DFT results

1. low-density a-InGaZnO4 model with ρ = 4.75 g·cm⁻³, Zn atom (bonded to 3 O; 3.25 Å from the defect) at an O vacancy holding one H (charge +1; as H on metal; the missing O was bonded to 2 In and 1 Zn; nearest metals In at 1.7 Å, In at 2.4 Å, Ga at 3.1 Å, Zn at 3.3 Å and In at 3.6 Å): LAK on r2SCAN geometries (remark: such values missed their lab check; a learned potential made the glass) quadrupole coupling C_Q of ⁶⁷Zn 57.5 MHz